1. Si<sub>2</sub>H<sub>6</sub>* → SiH<sub>3</sub>SiH<sub>2</sub>* + H* on Mo(321) already carrying 6.3 × 10¹⁴ I adatoms/cm², 1.11 nm² cell: optB88-vdW//rev-vdW-DF2 (remark: the same calculation in rev-vdW-DF2 missed its lab check on clean surfaces' barriers; the layer rearranges into a higher form than its reference, and a lower one may exist; an adsorbate has partly split; the saddle is mainly another motion than the bond's breaking) activation barrier for the back reaction starting from separately adsorbed products 1.01 eV
2. SiH<sub>3</sub>CH<sub>3</sub>* splitting into CH<sub>3</sub>* and SiH<sub>3</sub>* on the (111) facet of C54-TiSi<sub>2</sub>, Si-terminated, with 17.6 Ti per nm² preadsorbed, 1.36 nm² cell: rev-vdW-DF2 (remark: this method missed its lab check on clean surfaces' barriers; the program warned about an electronic state; an adsorbed state may be short-lived; the barrier may be far too high, as the path may not begin at the reactant's lowest pose; the path may rise further; only an estimate, as no saddle converged; further bonds break past the saddle) activation barrier for the back reaction starting from separately adsorbed products 2.22 eV
3. bond scission in Si<sub>3</sub>H<sub>8</sub>* yielding SiH<sub>3</sub>SiHSiH<sub>3</sub>* + H* on Si-terminated NbSi<sub>2</sub>(10-12) after adsorption of an additional 13.7 Si atoms nm⁻², 1.53 nm² cell: RPBE//rev-vdW-DF2 (remark: the layer has a lower arrangement that the search missed) activation barrier for the back reaction starting from separately adsorbed products 1.70 eV, apparent activation barrier, referenced to the gas-phase reactant 1.08 eV
4. reaction SiH3CH3* → SiH2CH3* + H* on Si-terminated PtSi(011) (axes b < a < c) precovered with 3.8 CH2CHCH2 per nm², 1.58 nm² cell: RPBE//rev-vdW-DF2 activation barrier for the back reaction starting from separately adsorbed products 1.93 eV, apparent activation barrier, referenced to the gas-phase reactant 1.65 eV, difference in gas-referenced transition-state energy between the covered and clean surfaces (covered − clean) 1.06 eV
5. elementary step SiH<sub>3</sub>Cl* → SiH<sub>2</sub>Cl* + H* over Ni/Si-terminated NiSi(111) with 7.8 Ni adatoms per nm², 1.16 nm² cell: rev-vdW-DF2 (remark: this method missed its lab check on clean surfaces' barriers; an adsorbed state may be short-lived; the saddle is mainly another motion than the bond's breaking) activation barrier for the back reaction starting from separately adsorbed products 0.98 eV
6. SiH<sub>4</sub>(ads) → SiH<sub>3</sub>(ads) + H(ads) on Me-amd-precovered (2.5 nm⁻²) Rh(111), 1.57 nm² cell, Me-amd: N,N'-dimethylacetamidinate: RPBE//rev-vdW-DF2 (remark: a bond is so stretched that an adsorbate may be little more than its pieces; the path may rise further; only an estimate, as no saddle converged) activation barrier for the back reaction starting from separately adsorbed products 2.34 eV
7. the reaction SiH2Cl2* → SiH2Cl* + Cl* on Si-terminated CoSi2(111) precovered with 1.3 iPr-amd per nm², 1.49 nm² cell, iPr-amd: N,N'-diisopropylacetamidinate: RPBE//rev-vdW-DF2 activation barrier for the back reaction starting from separately adsorbed products 1.75 eV, apparent activation barrier, referenced to the gas-phase reactant 2.19 eV
8. elementary step SiH<sub>2</sub>I<sub>2</sub>* → SiH<sub>2</sub>I* + I* on the Si termination of Mo<sub>3</sub>Si(110) at 8.9 nm⁻² Cl precoverage, 1.35 nm² cell: r²SCAN+rVV10//rev-vdW-DF2 (remark: the same calculation in rev-vdW-DF2 missed its lab check on clean surfaces' barriers; the layer rearranges into a higher form than its reference, and a lower one may exist) activation barrier for the back reaction starting from separately adsorbed products 1.68 eV, apparent activation barrier, referenced to the gas-phase reactant 2.77 eV
9. HCHO* → HCO* + H* on Ru(0001) with 1.9 chd per nm², 1.59 nm² cell, chd: 1,3-cyclohexadiene: r²SCAN+rVV10//rev-vdW-DF2 (remark: the same calculation in rev-vdW-DF2 missed its lab check on clean surfaces' barriers; an adsorbed state may be short-lived) activation barrier for the back reaction starting from separately adsorbed products 0.52 eV
10. dissociation of adsorbed SiH<sub>3</sub>CH<sub>3</sub> into adsorbed SiH<sub>2</sub>CH<sub>3</sub> and adsorbed H on the Si-terminated (011) surface of MnP-type RhSi (b < a < c setting) precovered with 8.8 Cl per nm², 1.58 nm² cell: optB88-vdW//rev-vdW-DF2 (remark: the same calculation in rev-vdW-DF2 missed its lab check on clean surfaces' barriers) activation barrier for the back reaction starting from separately adsorbed products 0.92 eV, apparent activation barrier, referenced to the gas-phase reactant -0.05 eV
11. reaction HCOOH* → HCO* + OH* on Ir(111) precovered with 1.9 (MeCp) per nm², 1.61 nm² cell: RPBE//rev-vdW-DF2 activation barrier for the back reaction starting from separately adsorbed products 0.40 eV
12. AlH(CH<sub>3</sub>)<sub>2</sub>* → AlH(CH<sub>3</sub>)* + CH<sub>3</sub>* on I-precovered (5.2 nm⁻²) Al/Sc-terminated Al<sub>3</sub>Sc(111), 1.16 nm² cell: r²SCAN+rVV10//rev-vdW-DF2 (remark: the same calculation in rev-vdW-DF2 missed its lab check on clean surfaces' barriers; only an estimate, as no saddle converged) activation barrier for the back reaction starting from separately adsorbed products 0.85 eV, apparent activation barrier, referenced to the gas-phase reactant -0.53 eV
13. reaction AlH(CH<sub>3</sub>)<sub>2</sub>* → AlH(CH<sub>3</sub>)* + CH<sub>3</sub>* on Al/Ni-terminated NiAl(110) precovered with 7.5 CH<sub>3</sub> per nm², 0.94 nm² cell: RPBE//rev-vdW-DF2 (remark: the layer rearranges into a lower form than its reference; the barrier may be far too high, as the path may not begin at the reactant's lowest pose; counts from the reactant's rearranged layer; the top may be too high, as its layer is in a higher form than the reactant's) activation barrier for the back reaction starting from separately adsorbed products 1.12 eV
14. the reaction CpH* → (Cp)* + H* on Ni-terminated δ-Ni2Si(100) (axes b < a < c) precovered with 15.3 Si per nm², 1.05 nm² cell: optB88-vdW//rev-vdW-DF2 (remark: the same calculation in rev-vdW-DF2 missed its lab check on clean surfaces' barriers; the surface itself rearranges) activation barrier for the back reaction starting from separately adsorbed products 1.26 eV
15. decomposition of SiH<sub>3</sub>Cl* to SiH<sub>2</sub>Cl* + H* over Co/Si-terminated CoSi(100) in the presence of coadsorbed PF<sub>3</sub> (4.3 nm⁻²), 1.17 nm² cell: r²SCAN+rVV10//rev-vdW-DF2 (remark: the same calculation in rev-vdW-DF2 missed its lab check on clean surfaces' barriers; the slab's lower magnetic state isn't used) activation barrier for the back reaction starting from separately adsorbed products 0.12 eV, apparent activation barrier, referenced to the gas-phase reactant -1.23 eV, difference in gas-referenced transition-state energy between the covered and clean surfaces (covered − clean) 0.17 eV
16. reaction Cu(dmap)2* → Cu(dmap)* + dmap* on Al-terminated θ-CuAl2(001) precovered with 10.9 O per nm², 1.83 nm² cell, dmap: 1-dimethylamino-2-propoxide: RPBE//rev-vdW-DF2 (remark: the surface itself rearranges; the layer rearranges into a lower form than its reference; the layer has a lower arrangement that the search missed; the layer rearranges into a higher form than its reference, and a lower one may exist) activation barrier for the back reaction starting from separately adsorbed products 2.96 eV
17. reaction Ir(PF3)* → Ir* + PF3* on Si-terminated IrSi(011) (axes b < a < c) precovered with 10.2 P per nm², 1.57 nm² cell: RPBE//rev-vdW-DF2 (remark: the surface itself rearranges; the layer rearranges into a higher form than its reference, and a lower one may exist; an adsorbed state may be short-lived; the top lies below the separated reactants or products) activation barrier for the back reaction starting from separately adsorbed products -0.19 eV
18. loss of CH<sub>3</sub> from adsorbed Ti(CH<sub>3</sub>)Cl, giving TiCl* and CH<sub>3</sub>*, on Al-terminated Al<sub>3</sub>Ti(110) already carrying 5.7 Al(CH<sub>3</sub>) per nm², 1.4 nm² cell: r²SCAN+rVV10//rev-vdW-DF2 (remark: the same calculation in rev-vdW-DF2 missed its lab check on clean surfaces' barriers; the layer rearranges into a lower form than its reference; the layer has a lower arrangement that the search missed; the saddle has no imaginary mode on a rigid slab; the search may have missed a lower arrangement of the layer) activation barrier for the back reaction starting from separately adsorbed products 0.78 eV
19. the reaction HI* → H* + I* on Si-terminated NiSi2(111) precovered with 6.9 I per nm², 1.15 nm² cell: r²SCAN+rVV10//rev-vdW-DF2 (remark: the same calculation in rev-vdW-DF2 missed its lab check on clean surfaces' barriers) activation barrier for the back reaction starting from separately adsorbed products 1.59 eV
20. elementary step Si<sub>2</sub>H<sub>6</sub>* → SiH<sub>3</sub>SiH<sub>2</sub>* + H* on the Si termination of TaSi<sub>2</sub>(10-12) at 7.9 nm⁻² Br precoverage, 1.53 nm² cell: rev-vdW-DF2 (remark: this method missed its lab check on clean surfaces' barriers; the surface itself rearranges; an adsorbed state may be short-lived; the layer has a lower arrangement that the search missed; the saddle has no imaginary mode on a rigid slab; the layer rearranges into a higher form than its reference, and a lower one may exist; may include a further rebuilding of the surface; DFT didn't follow the whole path) activation barrier for the back reaction starting from separately adsorbed products 0.48 eV
21. Cl–H bond cleavage (HCl* → Cl* + H*) on the F-covered (12.1 atoms/nm²) Si termination of tetragonal WSi<sub>2</sub>(112), 1.24 nm² cell: r²SCAN+rVV10//rev-vdW-DF2 (remark: the same calculation in rev-vdW-DF2 missed its lab check on clean surfaces' barriers; the surface itself rearranges; the layer rearranges into a higher form than its reference, and a lower one may exist; the layer has a lower arrangement that the search missed; the search may have missed a lower arrangement of the layer; may include a further rebuilding of the surface; the saddle is mainly another motion than the bond's breaking) activation barrier for the back reaction starting from separately adsorbed products 2.08 eV
22. dissociation Si<sub>2</sub>H<sub>6</sub>* → SiH<sub>3</sub>SiH<sub>2</sub>* + H* on the mixed Ru/Si-terminated RuSi(110) surface (CsCl structure) precovered with 2.1 tmm per nm², 0.97 nm² cell, tmm: trimethylenemethane: optB88-vdW//rev-vdW-DF2 (remark: the same calculation in rev-vdW-DF2 missed its lab check on clean surfaces' barriers; a bond is so stretched that an adsorbate may be little more than its pieces) activation barrier for the back reaction starting from separately adsorbed products 0.76 eV